{"compound": "Cu/Ag(110) (single adatom)", "method": "transition-state theory on r2SCAN+rVV10", "remark": "this method missed its lab check on barriers", "rate constant k_hop(25 °C) per path, easiest direction [s⁻¹]": 5.4e+07, "rate constant k_hop(100 °C) per path, easiest direction [s⁻¹]": 4.6e+08, "rate constant k_hop(250 °C) per path, easiest direction [s⁻¹]": 5.2e+09, "rate constant k_hop(400 °C) per path, easiest direction [s⁻¹]": 2e+10}
{"compound": "a single Cl adatom on Cu(110)", "method": "transition-state theory on r2SCAN+rVV10", "remark": "this method missed its lab check on barriers", "rate constant k_hop(25 °C) per path, easiest direction [s⁻¹]": 1.6e+09, "rate constant k_hop(100 °C) per path, easiest direction [s⁻¹]": 7.4e+09, "rate constant k_hop(250 °C) per path, easiest direction [s⁻¹]": 4.3e+10, "rate constant k_hop(400 °C) per path, easiest direction [s⁻¹]": 1.1e+11}
{"compound": "a single Co adatom on Ta(110) with Au in a quarter of its top layer", "method": "transition-state theory on RPBE with r2SCAN+rVV10's prefactor", "remark": "not checked against measurements; the added element's arrangement is assumed", "rate constant k_hop(25 °C) per path, easiest direction [s⁻¹]": 0.0042, "rate constant k_hop(100 °C) per path, easiest direction [s⁻¹]": 4.2, "rate constant k_hop(250 °C) per path, easiest direction [s⁻¹]": 11000, "rate constant k_hop(400 °C) per path, easiest direction [s⁻¹]": 910000}
{"compound": "Sn/Au(100) (single adatom)", "method": "transition-state theory on PBEsol with r2SCAN+rVV10's prefactor", "remark": "the same calculation in r2SCAN+rVV10 missed its lab check on barriers", "rate constant k_hop(25 °C) per path, easiest direction [s⁻¹]": 0.19, "rate constant k_hop(100 °C) per path, easiest direction [s⁻¹]": 79, "rate constant k_hop(250 °C) per path, easiest direction [s⁻¹]": 79000, "rate constant k_hop(400 °C) per path, easiest direction [s⁻¹]": 3.6e+06}
{"compound": "Mn/Rh(110) (single adatom)", "method": "transition-state theory on PBEsol", "remark": "the same calculation in r2SCAN+rVV10 missed its lab check on barriers", "rate constant k_hop(25 °C) per path, easiest direction [s⁻¹]": 1.2e+06, "rate constant k_hop(100 °C) per path, easiest direction [s⁻¹]": 2.3e+07, "rate constant k_hop(250 °C) per path, easiest direction [s⁻¹]": 6.2e+08, "rate constant k_hop(400 °C) per path, easiest direction [s⁻¹]": 3.9e+09}
{"compound": "one sodium atom adsorbed on a 1T-phase PtSe₂ monolayer", "method": "transition-state theory on HSE06//r2SCAN+rVV10 with r2SCAN+rVV10's prefactor", "remark": "the same calculation in r2SCAN+rVV10 missed its lab check on barriers; the program warned about an electronic state; may depend on the cell and k-mesh", "rate constant k_hop(25 °C) per path, easiest direction [s⁻¹]": 5.6e+10, "rate constant k_hop(100 °C) per path, easiest direction [s⁻¹]": 1.2e+11}
{"compound": "H/Zn(0001) (single adatom)", "method": "transition-state theory on RPBE with r2SCAN+rVV10's prefactor", "remark": "the same calculation in r2SCAN+rVV10 missed its lab check on barriers", "rate constant k_hop(25 °C) per path, easiest direction [s⁻¹]": 5.7e+10, "rate constant k_hop(100 °C) per path, easiest direction [s⁻¹]": 1.5e+11, "rate constant k_hop(250 °C) per path, easiest direction [s⁻¹]": 4.6e+11}
{"compound": "isolated F adatom on single-layer WS₂", "method": "transition-state theory on HSE06//r2SCAN+rVV10 with r2SCAN+rVV10's prefactor", "remark": "the same calculation in r2SCAN+rVV10 missed its lab check on barriers", "rate constant k_hop(25 °C) per path, easiest direction [s⁻¹]": 75, "rate constant k_hop(100 °C) per path, easiest direction [s⁻¹]": 11000, "rate constant k_hop(250 °C) per path, easiest direction [s⁻¹]": 3.3e+06, "rate constant k_hop(400 °C) per path, easiest direction [s⁻¹]": 7.9e+07}